r2SCAN+rVV10 predicts that the WTa8 (110) surface (I4/mmm) has a γ_surf of 2.92 J m-2.
DFT-r2SCAN predicts that the (110) surface of stannite CuZn2InS4 (I-42m) has a γ_surf of 0.54 J m-2.
r2SCAN+D4 predicts that the SbAs3Te6 (201) surface (Cm) has a γ_surf of 0.19 J m-2.
r2SCAN+rVV10 gives the AlCd2AgSe4 (101) surface (I-42m) (remark: may be polar) a γ_surf of 0.67 J m-2.
DFT-r2SCAN gives the (001) surface of Cu2CdSiTe2Se2 (Fmm2) a γ_surf of 0.30 J m-2.
DFT-r2SCAN gives the (21-32) surface of Er5HgTl3 (P63/mcm) a γ_surf of 1.16 J m-2.
DFT-r2SCAN predicts that the cubic perovskite NbSrO3 (211) surface has a γ_surf of 1.48 J m-2.
DFT-r2SCAN predicts that the (001) surface of Zr3SnO8 (P1) has a γ_surf of 1.37 J m-2.
DFT-r2SCAN gives the (010) surface of La2MnTiO6 (P21/c) a γ_surf of 1.08 J m-2.
DFT-r2SCAN predicts that the AlHf2Ge3 (113) surface (Amm2) has a γ_surf of 1.52 J m-2.
DFT-r2SCAN gives the ordered Mg0.25Hg0.25Cd0.5Se (001) surface (I-42m) a γ_surf of 0.48 J m-2.
r2SCAN+rVV10 gives the (001) surface of YPt7Si2 (I4/mmm) a γ_surf of 2.04 J m-2.
DFT-r2SCAN predicts that the CoNb3 (321) surface (Pm-3n) has a γ_surf of 2.58 J m-2.
DFT-r2SCAN gives the spinel cadmium aluminate (100) surface (remark: may be polar) a γ_surf of 1.84 J m-2.
DFT-r2SCAN gives the Zn17Tm2 (11-20) surface (R-3m) a γ_surf of 1.25 J m-2.
DFT-r2SCAN gives the (101) surface of CaNiIn3 (Pnma) (no spin) a γ_surf of 0.85 J m-2.
DFT-r2SCAN predicts that the Sc3AsTe2 (131) surface (C2/m) has a γ_surf of 0.50 J m-2.
DFT-r2SCAN gives the (11-23) surface of TlZn3GaO6 (R3m) (remark: may be polar) a γ_surf of 1.19 J m-2.
DFT-r2SCAN predicts that the Au3Pd4 (017) surface (Immm) has a γ_surf of 1.28 J m-2.
DFT-r2SCAN gives the Dy3Pr2Si4 (100) surface (P2_1/c) a γ_surf of 1.13 J m-2.
DFT-r2SCAN predicts that the Al8Mn4Ca (100) surface (I4/mmm) has a γ_surf of 1.34 J m-2.
DFT-r2SCAN gives the Hf3Sc5N8 (01-12) surface (R-3m) a γ_surf of 1.56 J m-2.
DFT-r2SCAN predicts that the Lu4Ba3O9 (01-12) surface (R32) (remark: perhaps lowered by a distortion) has a γ_surf of 0.93 J m-2.
DFT-r2SCAN gives the (101) surface of LaAgMg2F8 (I4/mmm) (remark: perhaps lowered by a distortion) a γ_surf of 0.20 J m-2.